{"formula": "β-Si3N4(0001) with 6.0 OH and 6.0 NH per nm², after replacing 4.0 OH per nm² by Br", "case": "1.50 nm² cell", "xc": "r2SCAN+rVV10", "remark": "from a provisional projection; the starting surface has a lower form", "⟨ICOHP⟩ of Br–Si bonds, added Br bound to 1 Si [eV]": -6.53, "average covalent bond order ICOBI between Br and Si for newly added Br bonded to 1 Si": 0.85}
{"formula": "initially unpassivated 4H-SiC(112̄0) with 14.9 nm⁻² adsorbed Br", "case": "1.07 nm² cell", "xc": "r2SCAN+rVV10", "remark": "a rebuilt layer, which a real surface needn't reach; from a provisional projection", "⟨ICOHP⟩ of Br–Si bonds, added Br bound to 1 Si [eV]": -6.61, "average covalent bond order ICOBI between Br and Si for newly added Br bonded to 1 Si": 0.90}